First-principles data

- Hf4O4TeS3 in I4mm, I4mm order with 43% unlike pairs: r2SCAN+D3(BJ) volume 16.5 Å³ per atom
- ScCu5Sb in P4/mmm: PBEsol+SOC volume 15.3 Å³ per atom
- Sc2MnCuSi4 in Amm2, +1.2% equibiaxial strain in (001): PBEsol+DMFT largest lasting moment of a d shell in the paramagnet 0.455 μB, largest instantaneous moment of a d shell 1.937 μB, mass enhancement of the quasiparticles 1.256
- LaFe4Al8 in I4/mmm, -2.25% equibiaxial strain in (001): PBEsol+SOC magnetic moment 0.40 μB per atom
- Cs2CoSeSF in Cm, +1% uniaxial strain parallel to [11-20]: HSE06 (remark: doubtful) electron effective mass 0.75 electron masses
- C4H16Cl6N2Pt in Immm, -1.6% uniaxial strain parallel to [100]: r2SCAN+D3(BJ) longest distance from Pt to its first shell of neighbours 2.341 Å, mean transverse strain 0.301 %
- Cd2PbS3 in P-3m1, fixed Mg2PbS3 cell: SCAN electron effective mass 0.23 electron masses
- LaMnC2 in P41: PBEsol density of states within about 0.4 eV of the Fermi level 0.481 states/eV per atom, spin polarisation near the Fermi level -50.75 %, largest spin moment on one atom 2.213 μB